Relaxed structures from a DFT study of Cr on W's site in free-standing monolayer WSSe (Janus 2H)

They can include metastable forms and reference structures, such as a clean host or a free molecule. Learned potentials proposed many of the starting structures, and made any amorphous part.

A slab (CrS36Se36W35, charge +2, net moment 2 μB), relaxed in r2SCAN+rVV10:
108
Lattice="19.4011 0 0 -9.7005 16.8018 0 0 0 19" pbc="T T F"
Se -0.001 1.829 7.948
Se 3.23 1.866 7.899
Se 6.466 1.868 7.884
Se 9.699 1.871 7.879
Se 12.939 1.87 7.887
Se 16.178 1.859 7.904
Se -1.613 4.672 7.885
Se 1.616 4.666 7.886
Se 4.85 4.667 7.884
Se 8.086 4.669 7.88
Se 11.318 4.667 7.882
Se 14.55 4.665 7.887
Se -3.235 7.466 7.879
Se -0.001 7.471 7.877
Se 3.237 7.468 7.877
Se 6.468 7.465 7.879
Se 9.7 7.47 7.882
Se 12.934 7.468 7.878
Se -4.853 10.269 7.879
Se -1.616 10.269 7.873
Se 1.617 10.266 7.874
Se 4.851 10.268 7.879
Se 8.088 10.271 7.887
Se 11.313 10.269 7.887
Se -6.461 13.07 7.885
Se -3.232 13.067 7.877
Se -0.002 13.071 7.873
Se 3.232 13.068 7.878
Se 6.461 13.066 7.884
Se 9.698 13.083 7.905
Se -8.118 15.887 7.949
Se -4.852 15.87 7.886
Se -1.615 15.872 7.877
Se 1.616 15.87 7.879
Se 4.845 15.865 7.883
Se 8.117 15.888 7.958
Cr 0.016 0.01 9.606
W 3.243 0 9.602
W 6.472 -0.001 9.582
W 9.702 0.003 9.578
W 12.928 0.004 9.583
W -1.618 2.826 9.604
W 1.62 2.809 9.601
W 4.852 2.802 9.589
W 8.083 2.803 9.581
W 11.315 2.797 9.582
W 14.56 2.798 9.592
W 0.004 5.609 9.583
W 3.235 5.607 9.582
W 6.469 5.599 9.581
W 9.703 5.603 9.581
W 12.932 5.605 9.582
W 16.163 5.599 9.583
W -4.85 8.402 9.578
W -1.619 8.406 9.576
W 1.618 8.4 9.576
W 4.853 8.402 9.578
W 8.079 8.401 9.582
W 11.32 8.397 9.582
W -3.231 11.198 9.576
W 0.002 11.203 9.572
W 3.228 11.201 9.576
W 6.468 11.195 9.584
W 9.702 11.212 9.592
W 12.93 11.2 9.583
W -8.061 13.988 9.604
W -4.843 14.002 9.583
W -1.618 14.004 9.575
W 1.614 13.998 9.576
W 4.847 14.001 9.583
W 8.056 13.986 9.606
W 6.44 16.788 9.605
S -0.002 1.838 11.076
S 3.24 1.871 11.127
S 6.472 1.865 11.114
S 9.698 1.869 11.112
S 12.931 1.869 11.115
S 16.17 1.863 11.127
S -1.613 4.689 11.119
S 1.618 4.68 11.116
S 4.851 4.674 11.114
S 8.087 4.669 11.112
S 11.316 4.666 11.111
S 14.546 4.673 11.115
S -3.234 7.471 11.109
S -0.002 7.479 11.109
S 3.236 7.474 11.11
S 6.466 7.465 11.112
S 9.699 7.469 11.112
S 12.937 7.469 11.113
S -4.848 10.268 11.109
S -1.612 10.271 11.106
S 1.614 10.266 11.106
S 4.843 10.266 11.109
S 8.084 10.265 11.116
S 11.319 10.262 11.115
S -6.446 13.061 11.12
S -3.226 13.062 11.108
S -0.003 13.068 11.105
S 3.226 13.065 11.109
S 6.446 13.055 11.123
S 9.699 13.075 11.127
S -8.111 15.882 11.075
S -4.838 15.864 11.117
S -1.61 15.868 11.11
S 1.611 15.864 11.109
S 4.828 15.859 11.122
S 8.115 15.887 11.069

A slab (CrS36Se36W35, charge +2, net moment 4 μB), relaxed in r2SCAN+rVV10:
108
Lattice="19.4011 0 0 -9.7005 16.8018 0 0 0 19" pbc="T T F"
Se 0 1.896 7.924
Se 3.212 1.86 7.904
Se 6.459 1.869 7.884
Se 9.7 1.866 7.873
Se 12.942 1.869 7.884
Se 16.189 1.86 7.902
Se -1.622 4.697 7.877
Se 1.622 4.698 7.876
Se 4.848 4.662 7.88
Se 8.081 4.664 7.877
Se 11.32 4.663 7.876
Se 14.553 4.663 7.88
Se -3.235 7.478 7.869
Se 0 7.484 7.868
Se 3.236 7.478 7.869
Se 6.469 7.463 7.871
Se 9.7 7.458 7.874
Se 12.933 7.463 7.871
Se -4.853 10.266 7.871
Se -1.619 10.278 7.864
Se 1.62 10.278 7.864
Se 4.853 10.266 7.871
Se 8.083 10.256 7.879
Se 11.319 10.256 7.879
Se 9.701 13.047 7.907
Se -6.462 13.061 7.864
Se -3.234 13.074 7.875
Se 0 13.075 7.865
Se 3.235 13.075 7.874
Se 6.462 13.061 7.864
Se -4.863 15.866 7.882
Se -1.622 15.875 7.875
Se 1.622 15.875 7.875
Se 4.864 15.866 7.882
Se -8.146 15.877 7.977
Se 8.147 15.878 7.976
W 6.459 0.003 9.579
W 9.701 0 9.574
W 12.942 0.003 9.579
Cr -0.001 0.151 9.626
W 4.836 2.796 9.587
W 8.089 2.798 9.577
W 11.312 2.798 9.577
W 14.565 2.796 9.587
W -1.611 2.856 9.599
W 1.61 2.858 9.599
W -3.244 5.618 9.576
W 0 5.624 9.575
W 3.244 5.618 9.576
W 6.463 5.602 9.576
W 9.701 5.592 9.575
W 12.938 5.603 9.576
W -1.616 8.418 9.567
W 1.615 8.417 9.567
W 4.852 8.399 9.571
W 8.083 8.391 9.575
W 11.318 8.39 9.575
W 14.55 8.399 9.571
W -6.462 11.199 9.576
W -3.235 11.203 9.568
W 0.001 11.206 9.564
W 3.235 11.204 9.568
W 6.462 11.198 9.576
W 9.701 11.175 9.588
W 8.053 13.925 9.607
W 11.349 13.924 9.607
W -4.858 13.995 9.578
W -1.61 14.007 9.571
W 1.611 14.006 9.57
W 4.859 13.995 9.578
W -6.447 16.793 9.606
W 6.449 16.795 9.605
S 0 1.927 11.111
S 3.22 1.871 11.122
S 6.469 1.869 11.11
S 9.7 1.863 11.11
S 12.933 1.869 11.109
S 16.18 1.871 11.123
S -1.623 4.718 11.117
S 1.623 4.719 11.117
S 4.851 4.673 11.111
S 8.081 4.666 11.106
S 11.32 4.665 11.106
S 14.55 4.673 11.11
S -3.232 7.485 11.103
S 0 7.492 11.103
S 3.232 7.485 11.103
S 6.466 7.465 11.107
S 9.7 7.457 11.107
S 12.936 7.465 11.107
S 8.073 10.249 11.111
S 11.328 10.248 11.111
S -4.845 10.262 11.103
S -1.616 10.279 11.1
S 1.617 10.279 11.1
S 4.845 10.263 11.103
S -6.439 13.043 11.136
S 6.439 13.043 11.136
S 9.701 13.032 11.126
S -3.226 13.068 11.1
S 0 13.068 11.101
S 3.227 13.069 11.1
S -8.14 15.873 11.055
S -4.842 15.856 11.12
S -1.617 15.869 11.105
S 1.617 15.869 11.105
S 4.844 15.857 11.119
S 8.141 15.873 11.055

A slab (CrS36Se36W35, charge +1, net moment 1 μB), relaxed in r2SCAN+rVV10:
108
Lattice="19.4011 0 0 -9.7005 16.8018 0 0 0 19" pbc="T T F"
Se 3.23 1.865 7.895
Se 6.466 1.867 7.884
Se 9.7 1.867 7.88
Se 12.939 1.868 7.888
Se 16.184 1.857 7.906
Se -1.612 4.673 7.884
Se 1.617 4.666 7.885
Se 4.85 4.665 7.885
Se 8.084 4.667 7.881
Se 11.319 4.665 7.884
Se 14.552 4.661 7.888
Se -3.234 7.466 7.882
Se 0 7.469 7.879
Se 3.235 7.467 7.879
Se 6.469 7.466 7.881
Se 9.7 7.466 7.881
Se 12.933 7.467 7.88
Se -4.853 10.267 7.879
Se -1.618 10.269 7.876
Se 1.618 10.267 7.877
Se 4.851 10.266 7.878
Se 8.085 10.269 7.885
Se 11.316 10.267 7.884
Se -6.469 13.073 7.884
Se -3.233 13.068 7.878
Se -0.002 13.068 7.876
Se 3.232 13.066 7.879
Se 6.468 13.067 7.885
Se 9.7 13.071 7.895
Se -8.121 15.89 7.937
Se -4.856 15.867 7.885
Se -1.618 15.87 7.879
Se 1.617 15.869 7.882
Se 4.847 15.861 7.883
Se 0.001 1.824 7.952
Se 8.121 15.888 7.951
W 3.241 0.003 9.596
W 6.466 -0.001 9.581
W 9.7 0 9.579
W 12.934 0.004 9.583
W -1.613 2.831 9.603
W 1.619 2.81 9.598
W 4.852 2.798 9.587
W 8.085 2.802 9.581
W 11.315 2.796 9.582
W 14.562 2.793 9.591
W 0.005 5.604 9.583
W 3.236 5.606 9.582
W 6.467 5.599 9.581
W 9.702 5.599 9.58
W 12.936 5.604 9.582
W 16.164 5.598 9.583
W -4.851 8.4 9.579
W -1.616 8.406 9.578
W 1.617 8.4 9.577
W 4.852 8.4 9.578
W 8.085 8.402 9.581
W 11.316 8.398 9.581
W -6.467 11.202 9.581
W -3.235 11.199 9.576
W 0.001 11.2 9.575
W 3.234 11.201 9.577
W 6.463 11.195 9.582
W 9.703 11.2 9.587
W -4.846 13.999 9.581
W -1.616 14.003 9.576
W 1.613 13.998 9.577
W 4.849 13.995 9.583
W 8.076 13.994 9.597
W 11.318 13.993 9.596
Cr -9.676 16.787 9.598
W 6.442 16.782 9.603
S 0.001 1.827 11.067
S 3.238 1.868 11.124
S 6.472 1.866 11.112
S 9.699 1.865 11.111
S 12.932 1.867 11.115
S 16.178 1.86 11.123
S -1.613 4.688 11.121
S 1.62 4.679 11.118
S 4.852 4.67 11.113
S 8.085 4.668 11.111
S 11.318 4.666 11.11
S 14.549 4.668 11.115
S -3.233 7.471 11.108
S 0 7.475 11.109
S 3.235 7.472 11.11
S 6.468 7.466 11.109
S 9.7 7.465 11.111
S 12.934 7.469 11.111
S -4.849 10.267 11.109
S -1.616 10.27 11.106
S 1.617 10.268 11.106
S 4.847 10.264 11.11
S 8.082 10.265 11.112
S 11.32 10.264 11.112
S -6.459 13.066 11.114
S -3.229 13.065 11.107
S -0.002 13.066 11.106
S 3.227 13.063 11.109
S 6.458 13.059 11.117
S 9.701 13.063 11.124
S -8.117 15.887 11.074
S -4.845 15.862 11.114
S -1.616 15.867 11.109
S 1.614 15.865 11.108
S 4.833 15.854 11.12
S 8.118 15.887 11.067

A slab (CrS36Se36W35, charge +1, net moment 3 μB), relaxed in r2SCAN+rVV10:
108
Lattice="19.4011 0 0 -9.7005 16.8018 0 0 0 19" pbc="T T F"
Se 3.212 1.852 7.906
Se 6.462 1.868 7.88
Se 9.697 1.869 7.872
Se 12.923 1.872 7.879
Se 16.152 1.878 7.906
Se -1.62 4.676 7.866
Se 1.609 4.662 7.879
Se 4.847 4.657 7.885
Se 8.078 4.668 7.878
Se 11.311 4.672 7.875
Se 14.542 4.673 7.88
Se -3.236 7.467 7.872
Se 0.004 7.464 7.876
Se 3.236 7.462 7.877
Se 6.468 7.468 7.875
Se 9.698 7.469 7.874
Se 12.928 7.47 7.873
Se -4.843 10.261 7.867
Se -1.611 10.262 7.866
Se 1.624 10.265 7.867
Se 4.858 10.269 7.873
Se 8.086 10.272 7.881
Se 11.317 10.27 7.877
Se -6.452 13.054 7.879
Se -3.22 13.059 7.868
Se 0.009 13.064 7.865
Se 3.24 13.066 7.874
Se 6.481 13.084 7.884
Se 9.706 13.077 7.891
Se -8.06 15.857 7.916
Se -4.822 15.854 7.874
Se -1.609 15.866 7.871
Se 1.618 15.871 7.872
Se 4.843 15.864 7.865
Se -0.022 1.808 7.979
Se 8.126 15.922 7.966
W 6.481 0.001 9.575
W 9.701 0 9.571
W 12.932 0 9.575
W 16.089 0.011 9.603
W 1.612 2.832 9.605
W 4.84 2.787 9.587
W 8.084 2.797 9.575
W 11.306 2.804 9.575
W 14.53 2.81 9.587
W 17.736 2.867 9.606
W -3.237 5.608 9.576
W -0.007 5.595 9.578
W 3.233 5.594 9.579
W 6.463 5.605 9.577
W 9.694 5.603 9.574
W 12.928 5.607 9.575
W -4.851 8.4 9.57
W -1.615 8.4 9.569
W 1.621 8.404 9.571
W 4.852 8.4 9.573
W 8.085 8.4 9.575
W 11.314 8.404 9.574
W -6.452 11.186 9.574
W -3.225 11.195 9.567
W 0.005 11.197 9.565
W 3.239 11.197 9.57
W 6.468 11.208 9.577
W 9.704 11.203 9.582
W -8.057 13.987 9.592
W -4.831 13.987 9.574
W -1.603 13.993 9.567
W 1.618 14.001 9.568
W 4.85 14.006 9.577
W 8.095 13.997 9.597
Cr -9.576 16.698 9.618
W -6.416 16.764 9.597
S -0.022 1.809 11.048
S 3.224 1.851 11.117
S 6.472 1.865 11.11
S 9.697 1.864 11.106
S 12.912 1.868 11.11
S 16.139 1.883 11.123
S -1.626 4.705 11.135
S 1.611 4.684 11.122
S 4.851 4.664 11.109
S 8.08 4.667 11.105
S 11.31 4.672 11.105
S 14.539 4.683 11.11
S -3.234 7.476 11.103
S 0.003 7.472 11.1
S 3.234 7.469 11.103
S 6.467 7.47 11.107
S 9.699 7.468 11.106
S 12.93 7.473 11.104
S -4.837 10.26 11.104
S -1.61 10.265 11.098
S 1.62 10.269 11.1
S 4.852 10.267 11.104
S 8.083 10.267 11.106
S 11.324 10.266 11.107
S -6.438 13.043 11.11
S -3.213 13.056 11.102
S 0.008 13.061 11.099
S 3.231 13.063 11.1
S 6.467 13.073 11.112
S 9.71 13.064 11.122
S -8.032 15.842 11.109
S -4.805 15.843 11.116
S -1.605 15.86 11.101
S 1.613 15.866 11.101
S 4.818 15.853 11.131
S 8.117 15.92 11.052

A slab (CrS36Se36W35), relaxed in r2SCAN+rVV10:
108
Lattice="19.4011 0 0 -9.7005 16.8018 0 0 0 19" pbc="T T F"
Se 0 1.806 7.931
Se 3.227 1.863 7.888
Se 6.464 1.866 7.885
Se 9.701 1.867 7.884
Se 12.938 1.866 7.885
Se 16.174 1.863 7.887
Se -1.611 4.658 7.883
Se 1.611 4.658 7.883
Se 4.848 4.664 7.885
Se 8.083 4.667 7.885
Se 11.318 4.667 7.885
Se 14.554 4.664 7.885
Se -3.233 7.464 7.884
Se 0 7.465 7.883
Se 3.233 7.464 7.884
Se 6.467 7.467 7.884
Se 9.701 7.468 7.885
Se 12.934 7.467 7.884
Se -4.853 10.27 7.884
Se -1.617 10.267 7.883
Se 1.618 10.267 7.883
Se 4.853 10.27 7.884
Se 8.085 10.271 7.885
Se 11.317 10.271 7.885
Se -6.472 13.077 7.883
Se -3.235 13.069 7.884
Se 0 13.069 7.883
Se 3.236 13.069 7.883
Se 6.472 13.077 7.883
Se 9.701 13.075 7.888
Se -8.136 15.899 7.931
Se -4.861 15.868 7.883
Se -1.62 15.87 7.884
Se 1.62 15.869 7.884
Se 4.861 15.868 7.883
Se 8.137 15.899 7.931
Cr 0 0 9.569
W 3.227 -0.001 9.587
W 6.461 -0.001 9.582
W 9.701 0 9.581
W 12.94 -0.001 9.582
W 16.174 -0.001 9.587
W -1.612 2.795 9.587
W 1.613 2.795 9.587
W 4.847 2.798 9.584
W 8.083 2.799 9.582
W 11.319 2.799 9.582
W 14.555 2.798 9.584
W -3.23 5.595 9.582
W 0 5.597 9.582
W 3.23 5.596 9.582
W 6.466 5.6 9.582
W 9.701 5.6 9.582
W 12.936 5.6 9.582
W -4.85 8.401 9.582
W -1.616 8.4 9.581
W 1.617 8.4 9.581
W 4.851 8.401 9.582
W 8.084 8.402 9.582
W 11.318 8.402 9.582
W -6.469 11.206 9.582
W -3.234 11.202 9.581
W 0 11.201 9.58
W 3.235 11.202 9.581
W 6.47 11.206 9.582
W 9.701 11.205 9.584
W -8.086 14.008 9.587
W -4.853 14.003 9.582
W -1.618 14.002 9.581
W 1.618 14.002 9.581
W 4.854 14.003 9.582
W 8.086 14.008 9.587
S 0 1.799 11.061
S 3.228 1.864 11.117
S 6.465 1.865 11.113
S 9.701 1.866 11.112
S 12.936 1.865 11.112
S 16.173 1.863 11.117
S -1.612 4.662 11.114
S 1.612 4.662 11.114
S 4.848 4.666 11.113
S 8.083 4.667 11.112
S 11.318 4.667 11.112
S 14.553 4.666 11.112
S -3.232 7.465 11.111
S 0 7.466 11.11
S 3.233 7.465 11.111
S 6.467 7.468 11.112
S 9.701 7.468 11.112
S 12.935 7.468 11.112
S -4.852 10.269 11.111
S -1.617 10.267 11.11
S 1.617 10.268 11.11
S 4.852 10.27 11.111
S 8.084 10.27 11.112
S 11.318 10.27 11.113
S -6.469 13.075 11.114
S -3.234 13.069 11.11
S 0 13.068 11.11
S 3.235 13.069 11.11
S 6.469 13.075 11.114
S 9.701 13.074 11.117
S -8.142 15.902 11.061
S -4.857 15.867 11.115
S -1.619 15.869 11.111
S 1.619 15.869 11.11
S 4.858 15.867 11.114
S 8.143 15.902 11.06

A slab (CrS36Se36W35, net moment 2 μB), relaxed in r2SCAN+rVV10:
108
Lattice="19.4011 0 0 -9.7005 16.8018 0 0 0 19" pbc="T T F"
Se 3.225 1.858 7.889
Se 6.464 1.866 7.878
Se 9.696 1.869 7.876
Se 12.927 1.871 7.882
Se 16.157 1.873 7.909
Se 1.609 4.649 7.883
Se -1.616 4.675 7.866
Se 4.845 4.662 7.883
Se 8.079 4.669 7.878
Se 11.312 4.67 7.879
Se 14.543 4.671 7.882
Se -3.235 7.466 7.876
Se 0.004 7.462 7.878
Se 3.234 7.461 7.877
Se 6.466 7.468 7.878
Se 9.697 7.471 7.878
Se 12.93 7.47 7.876
Se -4.846 10.264 7.871
Se -1.611 10.263 7.87
Se 1.623 10.264 7.872
Se 4.856 10.27 7.877
Se 8.086 10.275 7.883
Se 11.316 10.271 7.878
Se -6.455 13.059 7.876
Se -3.224 13.062 7.87
Se 0.007 13.065 7.87
Se 3.24 13.067 7.878
Se 6.479 13.084 7.884
Se 9.704 13.08 7.889
Se -8.068 15.859 7.896
Se -4.837 15.862 7.876
Se -1.611 15.866 7.871
Se 1.618 15.87 7.876
Se 4.844 15.863 7.867
Se -0.021 1.799 7.968
Se 8.132 15.921 7.968
W 9.7 0 9.572
W 12.932 -0.001 9.578
W 16.092 0.003 9.603
W 1.621 2.797 9.594
W 4.848 2.793 9.581
W 8.08 2.801 9.575
W 11.308 2.801 9.577
W 14.535 2.809 9.588
W 17.744 2.864 9.603
W -3.234 5.603 9.577
W -0.003 5.595 9.579
W 3.228 5.597 9.578
W 6.464 5.601 9.577
W 9.695 5.603 9.576
W 12.928 5.607 9.577
W -4.851 8.401 9.572
W -1.615 8.401 9.571
W 1.621 8.4 9.573
W 4.85 8.401 9.575
W 8.082 8.403 9.577
W 11.315 8.404 9.575
W -6.458 11.193 9.574
W -3.226 11.196 9.568
W 0.005 11.198 9.568
W 3.236 11.198 9.573
W 6.467 11.208 9.579
W 9.706 11.206 9.581
W -8.06 13.989 9.586
W -4.834 13.992 9.573
W -1.609 13.998 9.568
W 1.618 14 9.571
W 4.853 14.007 9.579
W 8.089 13.999 9.594
Cr -9.541 16.71 9.603
W -6.445 16.788 9.586
W -3.222 16.798 9.574
S -0.023 1.798 11.044
S 8.133 15.923 11.044
S 3.236 1.857 11.118
S 6.469 1.862 11.107
S 9.694 1.865 11.105
S 12.917 1.867 11.111
S 16.147 1.879 11.12
S -1.619 4.701 11.133
S 1.612 4.664 11.116
S 4.847 4.665 11.107
S 8.08 4.668 11.106
S 11.311 4.671 11.105
S 14.541 4.682 11.111
S -3.234 7.473 11.103
S 0.002 7.47 11.102
S 3.233 7.467 11.106
S 6.465 7.469 11.106
S 9.698 7.47 11.106
S 12.932 7.473 11.105
S -4.841 10.264 11.102
S -1.611 10.266 11.1
S 1.619 10.267 11.102
S 4.851 10.268 11.106
S 8.084 10.271 11.107
S 11.323 10.267 11.107
S -6.443 13.053 11.108
S -3.22 13.06 11.101
S 0.004 13.064 11.1
S 3.232 13.064 11.102
S 6.468 13.074 11.116
S 9.711 13.071 11.118
S -8.044 15.846 11.111
S -4.825 15.855 11.108
S -1.61 15.862 11.103
S 1.612 15.866 11.103
S 4.82 15.854 11.134

A slab (CrS36Se36W35, charge +1, net moment 1 μB), relaxed in HSE06:
108
Lattice="19.3317 0 0 -9.6658 16.7417 0 0 0 19" pbc="T T F"
Se 16.139 1.844 7.931
Se 3.221 1.86 7.901
Se 6.445 1.863 7.885
Se 9.668 1.862 7.881
Se 12.898 1.861 7.893
Se 11.281 4.648 7.886
Se 14.503 4.641 7.893
Se -1.607 4.67 7.883
Se 1.615 4.66 7.886
Se 4.836 4.651 7.886
Se 8.058 4.65 7.882
Se -3.225 7.442 7.883
Se 0.002 7.447 7.879
Se 3.226 7.443 7.878
Se 6.448 7.439 7.881
Se 9.667 7.438 7.882
Se 12.887 7.437 7.881
Se -4.836 10.231 7.877
Se -1.613 10.233 7.873
Se 1.611 10.231 7.875
Se 4.833 10.227 7.878
Se 8.056 10.229 7.886
Se 11.275 10.229 7.885
Se -6.445 13.023 7.884
Se -3.223 13.022 7.876
Se -0.002 13.022 7.873
Se 3.217 13.016 7.879
Se 6.438 13.013 7.887
Se 9.666 13.021 7.901
Se -8.085 15.829 7.933
Se -4.835 15.812 7.884
Se -1.612 15.815 7.878
Se 1.609 15.814 7.883
Se 4.818 15.798 7.883
Se 0.005 1.843 7.965
Se 8.072 15.816 7.965
W 3.24 0.002 9.596
W 6.446 0.001 9.576
W 9.663 0.002 9.575
W 12.885 0.001 9.583
W 1.629 2.82 9.602
W 4.838 2.792 9.585
W 8.059 2.791 9.577
W 11.279 2.786 9.581
W 14.509 2.784 9.597
W -1.596 2.856 9.615
W -3.224 5.582 9.582
W 0.004 5.593 9.581
W 3.227 5.59 9.579
W 6.447 5.58 9.577
W 9.668 5.579 9.577
W 12.892 5.581 9.58
W -1.611 8.377 9.572
W 1.614 8.374 9.572
W 4.834 8.37 9.574
W 8.057 8.368 9.577
W 11.278 8.367 9.577
W 14.495 8.372 9.575
W -6.443 11.159 9.577
W -3.223 11.161 9.57
W -0.002 11.162 9.568
W 3.22 11.157 9.572
W 6.438 11.151 9.579
W 9.667 11.156 9.585
W -4.83 13.95 9.576
W 1.605 13.948 9.572
W 4.824 13.942 9.581
W 8.038 13.921 9.602
W 11.284 13.935 9.596
W -1.611 13.952 9.57
Cr -9.633 16.722 9.618
W 6.395 16.696 9.615
S 16.13 1.848 11.118
S 0.004 1.854 11.078
S 3.234 1.863 11.122
S 6.452 1.86 11.106
S 9.666 1.859 11.106
S 12.885 1.859 11.114
S 11.278 4.65 11.105
S -1.607 4.697 11.127
S 1.619 4.679 11.118
S 4.838 4.657 11.107
S 8.058 4.651 11.105
S 14.498 4.653 11.114
S 3.224 7.449 11.104
S 6.445 7.44 11.103
S 9.667 7.438 11.105
S 12.889 7.442 11.106
S -3.223 7.451 11.101
S 0.002 7.457 11.102
S -4.831 10.231 11.101
S -1.611 10.236 11.098
S 1.608 10.233 11.098
S 4.827 10.225 11.104
S 8.052 10.223 11.107
S 11.281 10.224 11.106
S -6.431 13.014 11.11
S -3.218 13.019 11.098
S -0.004 13.019 11.098
S 3.209 13.011 11.102
S 6.423 13 11.118
S 9.669 13.01 11.122
S -8.066 15.818 11.09
S -4.82 15.804 11.11
S -1.61 15.809 11.101
S 1.602 15.807 11.101
S 4.795 15.785 11.127
S 8.062 15.811 11.077

A slab (CrS36Se36W35, charge +1, net moment 3 μB), relaxed in HSE06:
108
Lattice="19.3317 0 0 -9.6658 16.7417 0 0 0 19" pbc="T T F"
Se 3.187 1.839 7.929
Se 6.433 1.86 7.885
Se 9.658 1.864 7.875
Se 12.874 1.867 7.882
Se 16.089 1.873 7.915
Se 4.825 4.639 7.889
Se -1.619 4.665 7.87
Se 1.603 4.66 7.878
Se 8.046 4.651 7.881
Se 11.267 4.655 7.878
Se 14.486 4.658 7.884
Se -3.227 7.442 7.873
Se 0 7.442 7.878
Se 3.225 7.438 7.879
Se 6.443 7.439 7.877
Se 9.66 7.442 7.877
Se 12.879 7.443 7.875
Se -4.828 10.222 7.869
Se -1.605 10.226 7.867
Se 1.618 10.23 7.868
Se 4.84 10.233 7.874
Se 8.057 10.235 7.883
Se 11.275 10.231 7.88
Se -6.425 13.001 7.882
Se -3.206 13.009 7.869
Se 0.009 13.018 7.866
Se 3.228 13.021 7.875
Se 6.455 13.035 7.886
Se 9.669 13.03 7.899
Se -8.015 15.787 7.934
Se -4.794 15.791 7.872
Se -1.6 15.81 7.874
Se 1.611 15.815 7.873
Se 4.822 15.81 7.869
Se -0.024 1.824 7.99
Se 8.092 15.864 7.967
W 9.668 0.002 9.569
W 12.88 0.002 9.574
W 16.028 0.008 9.605
W 4.824 2.78 9.59
W 8.049 2.787 9.575
W 11.262 2.794 9.574
W 14.473 2.803 9.588
W 1.592 2.857 9.614
W 17.663 2.868 9.611
W -3.229 5.592 9.576
W -0.006 5.583 9.577
W 3.219 5.578 9.578
W 6.436 5.582 9.576
W 9.658 5.583 9.573
W 12.877 5.589 9.574
W -1.614 8.373 9.567
W 1.613 8.376 9.568
W 4.836 8.373 9.571
W 8.052 8.37 9.573
W 11.272 8.371 9.572
W 14.496 8.37 9.568
W -6.43 11.143 9.573
W -3.213 11.152 9.564
W 0.006 11.159 9.562
W 3.225 11.159 9.567
W 6.444 11.165 9.575
W 9.669 11.162 9.582
W -8.022 13.917 9.597
W -4.807 13.935 9.572
W -1.598 13.943 9.565
W 8.056 13.944 9.599
W 1.612 13.951 9.565
W 4.833 13.958 9.575
Cr -9.559 16.642 9.637
W -6.371 16.678 9.605
W -3.208 16.74 9.575
S -0.022 1.829 11.06
S 3.2 1.84 11.108
S 6.447 1.857 11.109
S 9.658 1.859 11.101
S 12.861 1.863 11.107
S 16.074 1.878 11.121
S 4.831 4.649 11.108
S -1.624 4.7 11.134
S 1.604 4.691 11.128
S 8.049 4.651 11.1
S 11.266 4.656 11.1
S 14.482 4.67 11.106
S 3.223 7.448 11.097
S 6.442 7.442 11.102
S 9.661 7.441 11.1
S 12.882 7.446 11.099
S -3.226 7.452 11.099
S -0.001 7.453 11.095
S -4.82 10.221 11.099
S -1.603 10.23 11.092
S 1.614 10.233 11.094
S 4.833 10.232 11.098
S 8.052 10.229 11.102
S 11.282 10.225 11.103
S -6.406 12.988 11.11
S -3.198 13.005 11.096
S 0.008 13.015 11.093
S 3.219 13.017 11.094
S 6.437 13.021 11.11
S 9.671 13.014 11.121
S -7.981 15.771 11.114
S -4.77 15.776 11.121
S -1.596 15.803 11.095
S 1.605 15.808 11.096
S 4.794 15.798 11.127
S 8.072 15.854 11.067

A slab (CrS36Se36W35), relaxed in HSE06:
108
Lattice="19.3317 0 0 -9.6658 16.7417 0 0 0 19" pbc="T T F"
Se 0 1.793 7.935
Se 3.215 1.855 7.89
Se 6.44 1.859 7.89
Se 9.666 1.86 7.889
Se 12.891 1.86 7.888
Se 16.117 1.857 7.889
Se -1.606 4.641 7.887
Se 1.605 4.64 7.888
Se 4.83 4.647 7.89
Se 8.054 4.65 7.89
Se 14.501 4.648 7.889
Se 11.277 4.65 7.889
Se -3.222 7.438 7.888
Se 0 7.438 7.887
Se 3.221 7.437 7.888
Se 6.444 7.44 7.889
Se 9.665 7.442 7.89
Se 12.887 7.441 7.889
Se -4.836 10.233 7.889
Se -1.612 10.23 7.887
Se 1.612 10.23 7.887
Se 4.836 10.233 7.888
Se 8.056 10.235 7.89
Se 11.275 10.235 7.89
Se -6.449 13.031 7.888
Se -3.224 13.022 7.888
Se 0 13.022 7.887
Se 3.225 13.023 7.887
Se 6.451 13.031 7.887
Se 9.667 13.03 7.89
Se -8.111 15.844 7.936
Se -4.844 15.811 7.888
Se -1.614 15.812 7.888
Se 1.614 15.813 7.888
Se 4.845 15.812 7.886
Se 8.114 15.846 7.935
Cr 0 0 9.564
W 6.438 -0.001 9.582
W 9.666 0 9.581
W 12.895 0 9.58
W 16.121 -0.001 9.584
W -1.604 2.782 9.584
W 1.605 2.78 9.585
W 4.828 2.787 9.584
W 8.053 2.789 9.582
W 11.278 2.789 9.582
W 14.503 2.788 9.582
W -3.219 5.575 9.581
W -0.001 5.577 9.581
W 3.218 5.574 9.581
W 6.442 5.579 9.582
W 9.665 5.58 9.582
W 12.889 5.58 9.582
W -4.833 8.371 9.581
W -1.611 8.369 9.58
W 1.611 8.369 9.58
W 4.833 8.371 9.581
W 8.055 8.373 9.582
W 11.276 8.372 9.583
W -6.447 11.166 9.582
W -3.223 11.162 9.581
W 0 11.161 9.58
W 3.224 11.162 9.58
W 6.447 11.167 9.581
W 9.665 11.167 9.584
W -8.059 13.961 9.586
W -4.836 13.953 9.582
W -1.612 13.952 9.581
W 1.613 13.952 9.58
W 4.837 13.954 9.58
W 8.061 13.962 9.585
W -6.454 16.74 9.586
S 0 1.784 11.051
S 3.215 1.855 11.113
S 6.441 1.858 11.109
S 9.666 1.859 11.107
S 12.891 1.859 11.107
S 16.117 1.856 11.112
S -1.606 4.643 11.108
S 1.605 4.642 11.108
S 4.83 4.648 11.109
S 8.054 4.65 11.108
S 11.278 4.65 11.108
S 14.501 4.649 11.108
S -3.221 7.438 11.106
S 0 7.439 11.106
S 3.221 7.438 11.106
S 6.443 7.441 11.108
S 9.665 7.442 11.108
S 12.888 7.441 11.108
S -4.835 10.233 11.107
S -1.611 10.231 11.106
S 1.612 10.231 11.105
S 4.835 10.233 11.106
S 8.055 10.234 11.109
S 11.276 10.234 11.109
S -6.447 13.029 11.11
S -3.223 13.022 11.107
S 0.001 13.022 11.106
S 3.224 13.022 11.105
S 6.448 13.03 11.108
S 9.666 13.03 11.114
S -8.12 15.849 11.053
S -4.841 15.81 11.11
S -1.613 15.812 11.106
S 1.615 15.812 11.106
S 4.842 15.811 11.108
S 8.121 15.85 11.051
